Simulation summary

Compound	Case	Theory	Result
[WO2(HPO4)(OH)2(H2O)]²⁻ in aqueous solution	distorted octahedral, singlet, ligand bound by 1 phosphoryl O, protonated at phosphoryl O; ligand, in any protonation state: phosphate	ωB97M-V/SMD//B3LYP-D4 with no outer waters	W IAO atomic charge 2.06 e; intrinsic atomic orbital (IAO) charge of the HPO4 ligand -1.63 e; average IAO charge per oxo ligand -0.76 e; ⟨q_IAO⟩ of the OH ligands -0.46 e; IAO fragment charge of coordinated H2O 0.02 e; IAO charge on the most positive H 0.415 e
aqueous [WOF6]²⁻	pentagonal bipyramidal, singlet	ωB97M-V/SMD//B3LYP-D4 with no outer waters	W IAO atomic charge 2.35 e; mean IAO partial charge on the F ligands -0.61 e; IAO-derived charge on the oxo (=O) ligand -0.68 e
[WO3(C2H4NO2)(OH)]²⁻ in aqueous solution	distorted octahedral, singlet, ligand bound by 1 amine N and 1 carboxyl O; ligand, in any protonation state: glycinate	ωB97M-V/SMD//B3LYP-D4 with no outer waters	W IAO atomic charge 1.97 e; intrinsic atomic orbital charge on the glycinate ligand -0.61 e; average IAO charge per oxo ligand -0.91 e; net IAO charge on coordinated hydroxide -0.62 e; IAO charge on the most positive H 0.372 e
[WO3(OH)]- (solvent: water)	tetrahedral, singlet	ωB97M-V/SMD//B3LYP-D4 with no outer waters	W IAO atomic charge 2.06 e; average IAO charge per oxo ligand -0.88 e; net IAO charge on coordinated hydroxide -0.44 e; IAO charge on the most positive H 0.421 e